DFT results

Formula, System, Functional, Remark, Relative stability of substitutional Ru (energy above the lowest-energy Ru state there) [eV]
Ru diffusion along the coincidence interface of Cu(111) with Ta-terminated WC-type TaN(0001), "matched at 4:3 surface cells, rotated by 30°, TaN strained by -0.6% and -0.6%", r2SCAN, this method missed its lab check; an idealized interface, 0.00